First-principles data

Q: What does HSE06 give for the point defect Ni_{i} in m-HfO2 (charge +3, spin 1/2, about C1 symmetry, nucleus: Ni with 4 O at 1.83 Å and 2 Hf at 2.56 to 2.61 Å, part of the defect and with the most spin) (remark: transition-metal guests' couplings missed their lab check; much of the isotropic part may be the PAW potential's error; the orbital term is left out, and may be large)?
A: The principal component of A(⁶¹Ni) with the smallest absolute value is -38.8 MHz, the principal component of A(⁶¹Ni) with the second-largest absolute value is -57.5 MHz, the largest-magnitude principal value of the ⁶¹Ni hyperfine tensor is -251 MHz and the core-polarization contribution to the ⁶¹Ni isotropic hyperfine coupling constant is 91.4 MHz.

Task: estimate the HSE06 on r²SCAN geometries result for an O atom (bonded to 1 In, 1 Ga and 2 Zn; 3.28 Å from the defect) at interstitial H (charge -1; as H on metal; nearest metals Zn at 1.7 Å, Zn at 1.8 Å, Ga at 3.0 Å, Ga at 3.0 Å and Zn at 3.2 Å) in non-crystalline InGaZnO4 (remark: such values missed their lab check; a learned potential made the glass; usually not the lowest form at this charge; the sign means little, as η is near 1).
Answer: ¹⁷O C_Q -3.31 MHz

Task: estimate the r²SCAN+rVV10 result for an inhibitor layer of (dimethylamino)trimethylsilane (bound by SiMe3(NMe2) + H* → SiC3H9* + C2H7N) on Si(100)-2×1 fully covered by H–Si–Si–OH dimers with the same orientation along the row (inhibitor coverage 0.8 nm⁻² (molecules), 1.18 nm² cell).
Answer: mean interatomic distance of the Si-O bonds to the surface 1.66 Å, mean Bader charge summed over the atoms of a molecule's largest adsorbed fragment 0.86 e and μ_cell(inhibited) − μ_cell(uninhibited), positive for the positive end outward 0.09 e Å

Q: What does PBEsol on rescaled r²SCAN geometries give for a freestanding (110) thin film (t = 1.09 nm) of Ir (Fm-3m, no. 225) (8-atomic-layer-thick film) (remark: not checked against measurements)?
A: The energy ΔE above the bulk crystalline phase (T = 0 K) is 0.539 eV/atom and the surface excess energy based on nominal area at 0 K is 3.32 J m⁻².